First-principles data

Task: estimate the GW (G₀W₀@HSE06) result for SiC2N4 [Pn-3m, no. 224] ((111) plane strained biaxially by +3.6%).
Answer: median energy of the optical transitions 10.17 eV

Task: estimate the DFT-HSE06 result for Ag4ZnCdO8 [F-43m, no. 216] (lattice fixed to that of Cu4ZnCdO8) (remark: doubtful: the cells may be in different spin or electronic states, so their differences needn't come from the stated change).
Answer: calculated band gap 0.0 eV